According to HSE, orthorhombic In2AlN3 in Cmc21, no. 36 has an electron complexity factor (HSE06) of 0.9, a HSE06 electron effective mass along the lightest direction of 0.19 m₀, a HSE06 electron effective mass along the heaviest direction of 0.19 m₀, a minimum vertical separation between the two lowest conduction bands near the CBM (HSE06) of 2.72 eV, an assured Fermi surface complexity factor for electrons from HSE06 of 0.9 and an assured m*_DOS,e (HSE06) of 0.18 m₀.
At the HSE level, ZnGaPS in R3m shows an electron complexity factor (HSE06) of 3.2, a HSE06 electron effective mass along the lightest direction of 0.27 m₀, a HSE06 electron effective mass along the heaviest direction of 0.46 m₀, a minimum vertical separation between the two lowest conduction bands near the CBM (HSE06) of 0.21 eV, an assured Fermi surface complexity factor for electrons from HSE06 of 3.2 and an assured m*_DOS,e (HSE06) of 0.81 m₀.